First-principles data

Calculations on a (100)-cut slab of IrCo2Ni intermetallic (~10 Å thick ({100} of the parent tetragonal lattice), outermost Co replaced by Pt) with GGA-PBEsol yield a magnetic moment per atom of 0.98 μ_B/atom.
Calculations on Si at the Al position (SiAl) (site 1 of 3) in ordered In0.5Al1.5O3 (space group No. 146) (substitution level 1/12) with GGA-PBE yield a length of lattice vector a of 5.013 Å, a cell length c of 13.49 Å, an average bond length at the dopant site (6 nearest neighbors) of 1.845 Å and a volume change per atom of 0.508 %.
Calculations on the holmium scandium antimonide HoScSb2 (space group No. 166) with GGA-PBEsol yield a volume per atom of 26.6 Å³/atom.
With r2SCAN meta-GGA, we obtain for Hg3Zn2SeTe4 (space group Cm) a volume per atom of 31.3 Å³/atom.
With DFT-LDA, we obtain for a (110)-oriented surface of Na2PS3 (space group No. 12) (16.7 Å thin film) (remark: doubtful: it includes the strain energy of another functional's geometry) a surface energy per unit area of 0.28 J/m^2.
Calculations on Bi at the Ti position (BiTi) in TiMg2GeO6 (space group No. 146) (substitution level 1/4) with revPBE (remark: doubtful: it includes the strain energy of another functional's geometry) yield a substitution energy E_sub of 7.94 eV.
Calculations on Al2Ga2InP2As3 (space group No. 6) with r2SCAN meta-GGA yield a harmonic mean of the directional hole effective masses of 0.252 m0.
With GGA-PBE, we obtain for a (10-10)-oriented surface of Cu2Al3 intermetallic (space group No. 164) (3.6 Å thin film) a surface energy per unit area of 1.44 J/m^2.